Calculated properties

At the DFT-r2SCAN level, Mn_Al at the Σ5 (310)[001] STGB of CsCl-type NiAl (on an Al site at a distance of 1.3 Å from the grain boundary plane, 1 solute atom per 0.78 nm² of boundary) (remark: not checked against measurements) shows a solute binding energy relative to a substitutional site in bulk NiAl, negative if bound of -0.09 eV.